Computed values

When a zinc–vacancy defect pair (Zn_Al–V_Al) in alpha-Al2O3 (charge -2, spin 1, about C1 symmetry, nucleus: O with 4 Al at 1.85 to 2.08 Å, 2.29 Å from the atom with the most spin) is calculated with r2SCAN on HSE06 geometries (remark: in a test radical the isotropic part was over 25% off the all-electron value), the ¹⁷O Fermi contact term is -18.4 MHz and the A_dip(¹⁷O) (A∥ = A_iso + 2A_dip) is -11.5 MHz. We ran r2SCAN on HSE06 geometries on an aluminum–nitrogen defect pair (Al_Hf–N_O) in ferroelectric orthorhombic HfO2 (charge -1, spin 1/2, on the O site with 3 Hf at a mean 2.10 Å, about C1 symmetry, nucleus: O with 3 Hf at 2.02 to 2.10 Å, 2.9 Å from the atom with the most spin) (remark: the electron may be partly the host's own; in a test radical the isotropic part was over 25% off the all-electron value) and found that its ¹⁷O Fermi contact term is -8.16 MHz and its A_dip(¹⁷O) (A∥ = A_iso + 2A_dip) is -2.98 MHz.